Compound, Case, Theory, Remark, Result
"V_O defect in amorphous In-Zn oxide, In/Zn = 1/5", "150-atom sample no. 5, Fermi level at the conduction band minimum, against ½O2", r2SCAN, a learned potential made the glass; not checked against measurements, "formation energy of the most stable site plus percolation barrier for migration, charge +2 3.21 eV"
interstitial H in amorphous In-Ga-Zn oxide (In:Ga:Zn = 3:1:1), "168-atom sample no. 2, Fermi level at the conduction band minimum, against ½H2", HSE06, "a learned potential made the glass; the activation energy is too high, to judge by measurements; the highest saddle's energy is only estimated", "formation energy of the most stable site plus percolation barrier for migration, charge +1 0.11 eV"
an O vacancy in amorphous In-Ga oxide (In:Ga = 2:1), "180-atom sample no. 6, Fermi level at the conduction band minimum, against ½O2", DD-PBE0, a learned potential made the glass; not checked against measurements; corrected for the glass's own relaxation, "formation energy of the most stable site plus percolation barrier for migration, charge +2 3.74 eV"
"V_O defect in amorphous In-Ga oxide, In/Ga = 3/1", "mean over samples, Fermi level at the conduction band minimum, against ½O2", HSE06 (relaxed in HSE06), a learned potential made the glass; not checked against measurements, "formation energy of the most stable site plus percolation barrier for migration, charge +2 2.79 eV"
interstitial H in amorphous Ga-Zn oxide (Ga:Zn = 2:1), "168-atom sample no. 8, Fermi level at the conduction band minimum, against ½H2", HISS, "a learned potential made the glass; the activation energy is too high, to judge by measurements", "formation energy of the most stable site plus percolation barrier for migration, charge +1 1.67 eV"
hydrogen interstitial defect in amorphous In-Ga-Zn oxide of metal composition In:Ga:Zn = 5:1:3, "168-atom sample no. 1, Fermi level at the conduction band minimum, against ½H2", r2SCAN, "a learned potential made the glass; the activation energy is too high, to judge by measurements", "formation energy of the most stable site plus percolation barrier for migration, charge +1 -0.29 eV"
"V_O defect in amorphous In-Ga oxide, In/Ga = 1/5", "180-atom sample no. 3, Fermi level at the conduction band minimum, against ½O2", HSE06 (relaxed in HSE06), a learned potential made the glass; not checked against measurements; corrected for the glass's own relaxation, "formation energy of the most stable site plus percolation barrier for migration, charge +2 4.49 eV"
a-In2O3:H_i, "180-atom sample no. 1, Fermi level at the conduction band minimum, against ½H2", HISS, "a learned potential made the glass; the activation energy is too high, to judge by measurements", "formation energy of the most stable site plus percolation barrier for migration, charge +1 0.02 eV"
H interstitial in low-density amorphous InGaZnO4 (5.24 g/cm³), "168-atom sample no. 6, Fermi level at the conduction band minimum, against ½H2", DD-PBE0, "a learned potential made the glass; the activation energy is too high, to judge by measurements", "formation energy of the most stable site plus percolation barrier for migration, charge +1 1.11 eV"
an O vacancy in amorphous In-Zn oxide (In:Zn = 1:3), "153-atom sample no. 3, Fermi level at the conduction band minimum, against ½O2", HISS, a learned potential made the glass; not checked against measurements, "formation energy of the most stable site plus percolation barrier for migration, charge +2 4.40 eV"
oxygen vacancy in 2:1:3 amorphous In-Ga-Zn oxide (In:Ga:Zn cation ratio), "162-atom sample no. 1, Fermi level at the conduction band minimum, against ½O2", r2SCAN, a learned potential made the glass; not checked against measurements; corrected for the glass's own relaxation, "formation energy of the most stable site plus percolation barrier for migration, charge +2 2.78 eV"
hydrogen interstitial defect in amorphous In-Ga-Zn oxide of metal composition In:Ga:Zn = 1:4:1, "174-atom sample no. 4, Fermi level at the conduction band minimum, against ½H2", HSE06 (relaxed in HSE06), "a learned potential made the glass; the activation energy is too high, to judge by measurements", "formation energy of the most stable site plus percolation barrier for migration, charge +1 0.68 eV"
"V_O defect in amorphous Ga-Zn oxide, Ga/Zn = 1/5", "150-atom sample no. 1, Fermi level at the conduction band minimum, against ½O2", r2SCAN, a learned potential made the glass; not checked against measurements, "formation energy of the most stable site plus percolation barrier for migration, charge +2 3.79 eV"
"V_O defect in amorphous In-Ga oxide, In/Ga = 1/1", "180-atom sample no. 6, Fermi level at the conduction band minimum, against ½O2", HSE06 (relaxed in HSE06), a learned potential made the glass; not checked against measurements, "formation energy of the most stable site plus percolation barrier for migration, charge +2 3.50 eV"
"V_O defect in amorphous In-Zn oxide, In/Zn = 5/1", "174-atom sample no. 3, Fermi level at the conduction band minimum, against ½O2", HISS, a learned potential made the glass; not checked against measurements; corrected for the glass's own relaxation, "formation energy of the most stable site plus percolation barrier for migration, charge +2 3.50 eV"
oxygen vacancy in 1:1:4 amorphous In-Ga-Zn oxide (In:Ga:Zn cation ratio), "156-atom sample no. 3, Fermi level at the conduction band minimum, against ½O2", HSE06 (relaxed in HSE06), a learned potential made the glass; not checked against measurements; the highest saddle's energy is only estimated, "formation energy of the most stable site plus percolation barrier for migration, charge +2 3.94 eV"
oxygen vacancy in 5:1:6 amorphous In-Ga-Zn oxide (In:Ga:Zn cation ratio), "mean over samples, Fermi level at the conduction band minimum, against ½O2", HSE06, a learned potential made the glass; not checked against measurements, "formation energy of the most stable site plus percolation barrier for migration, charge +2 2.94 eV"
hydrogen interstitial defect in amorphous In-Ga-Zn oxide of metal composition In:Ga:Zn = 3:1:2, "168-atom sample no. 3, Fermi level at the conduction band minimum, against ½H2", DD-PBE0, "a learned potential made the glass; the activation energy is too high, to judge by measurements; corrected for the glass's own relaxation", "formation energy of the most stable site plus percolation barrier for migration, charge +1 0.45 eV"
interstitial H in amorphous In-Ga-Zn oxide (In:Ga:Zn = 10:1:1), "177-atom sample no. 3, Fermi level at the conduction band minimum, against ½H2", HSE06 (relaxed in HSE06), "a learned potential made the glass; the activation energy is too high, to judge by measurements", "formation energy of the most stable site plus percolation barrier for migration, charge +1 -0.30 eV"
oxygen vacancy in 1:1:2 amorphous In-Ga-Zn oxide (In:Ga:Zn cation ratio), "162-atom sample no. 5, Fermi level at the conduction band minimum, against ½O2", r2SCAN, a learned potential made the glass; not checked against measurements, "formation energy of the most stable site plus percolation barrier for migration, charge +2 3.82 eV"
an O vacancy in amorphous In-Ga-Zn oxide (In:Ga:Zn = 2:1:1), "171-atom sample no. 7, Fermi level at the conduction band minimum, against ½O2", DD-PBE0, a learned potential made the glass; not checked against measurements; corrected for the glass's own relaxation, "formation energy of the most stable site plus percolation barrier for migration, charge +2 3.64 eV"
an O vacancy in amorphous In-Ga-Zn oxide (In:Ga:Zn = 1:2:1), "171-atom sample no. 1, Fermi level at the conduction band minimum, against ½O2", r2SCAN, a learned potential made the glass; not checked against measurements, "formation energy of the most stable site plus percolation barrier for migration, charge +2 3.82 eV"
oxygen vacancy in 1:3:2 amorphous In-Ga-Zn oxide (In:Ga:Zn cation ratio), "168-atom sample no. 8, Fermi level at the conduction band minimum, against ½O2", HSE06 (relaxed in HSE06), a learned potential made the glass; not checked against measurements, "formation energy of the most stable site plus percolation barrier for migration, charge +2 4.41 eV"
"V_O defect in amorphous In-Zn oxide, In/Zn = 1/2", "156-atom sample no. 1, Fermi level at the conduction band minimum, against ½O2", HISS, a learned potential made the glass; not checked against measurements, "formation energy of the most stable site plus percolation barrier for migration, charge +2 4.09 eV"
"H_i defect in amorphous In-Zn oxide, cation ratio In:Zn = 1:1", "mean over samples, Fermi level at the conduction band minimum, against ½H2", r2SCAN, "a learned potential made the glass; the activation energy is too high, to judge by measurements", "formation energy of the most stable site plus percolation barrier for migration, charge +1 -0.27 eV"
"H_i defect in amorphous Ga-Zn oxide, cation ratio Ga:Zn = 1:1", "162-atom sample no. 3, Fermi level at the conduction band minimum, against ½H2", DD-PBE0, "a learned potential made the glass; the activation energy is too high, to judge by measurements; the highest saddle's energy is only estimated", "formation energy of the most stable site plus percolation barrier for migration, charge +1 1.44 eV"
hydrogen interstitial defect in amorphous In-Ga-Zn oxide of metal composition In:Ga:Zn = 1:3:6, "154-atom sample no. 5, Fermi level at the conduction band minimum, against ½H2", HSE06, "a learned potential made the glass; the activation energy is too high, to judge by measurements", "formation energy of the most stable site plus percolation barrier for migration, charge +1 0.46 eV"
hydrogen interstitial defect in amorphous In-Ga-Zn oxide of metal composition In:Ga:Zn = 2:1:2, "161-atom sample no. 7, Fermi level at the conduction band minimum, against ½H2", HSE06, "a learned potential made the glass; the activation energy is too high, to judge by measurements", "formation energy of the most stable site plus percolation barrier for migration, charge +1 0.05 eV"
hydrogen interstitial defect in amorphous In-Ga-Zn oxide of metal composition In:Ga:Zn = 4:1:1, "174-atom sample no. 5, Fermi level at the conduction band minimum, against ½H2", HISS, "a learned potential made the glass; the activation energy is too high, to judge by measurements", "formation energy of the most stable site plus percolation barrier for migration, charge +1 0.36 eV"
"V_O defect in amorphous Ga-Zn oxide, Ga/Zn = 5/1", "174-atom sample no. 8, Fermi level at the conduction band minimum, against ½O2", r2SCAN, a learned potential made the glass; not checked against measurements, "formation energy of the most stable site plus percolation barrier for migration, charge +2 4.88 eV"
a-Ga2O3:H_i, "180-atom sample no. 5, Fermi level at the conduction band minimum, against ½H2", HSE06, "a learned potential made the glass; the activation energy is too high, to judge by measurements", "formation energy of the most stable site plus percolation barrier for migration, charge +1 1.20 eV"
"H_i defect in amorphous Ga-Zn oxide, cation ratio Ga:Zn = 1:2", "156-atom sample no. 1, Fermi level at the conduction band minimum, against ½H2", DD-PBE0, "a learned potential made the glass; the activation energy is too high, to judge by measurements", "formation energy of the most stable site plus percolation barrier for migration, charge +1 1.32 eV"